Calculated properties

1. chlorinated monoclinic HfO2(-111), with 2.3 terminal Cl and 6.9 bridging Cl per nm², MoO2Cl2 adsorbed, 1.31 nm² cell: r2SCAN+rVV10 (remark: includes the strain of a crowded layer) change in the cell's dipole moment on adsorption (positive if its positive end points outward) -0.06 e Å, zero-point correction to the adsorption energy 0.02 eV, harmonic entropy of adsorption (250 °C, 1 bar) -164 J/(mol K)